We ran r²SCAN+rVV10 on the band of the bend of OH bonded to Si (mixed with the Si-O stretch of OH bonded to Si; motion of the slab's own bonds; the lower in wavenumber of 2 such; one mode per cell) at the reacting site after the step O-SiMe3* + [AlMe2(OiPr)]2 → O-Al2Me3(OiPr)2* + SiMe4 (earlier: SiMe3(NMe2) binds at O-H and loses NMe2 as HNMe2) on α-cristobalite SiO2(101) surface with 4.9 single silanol groups per nm² (cell area 1.6 nm²) (remark: the product may have lower forms) and found that its share of the named motion in the band is 41 %.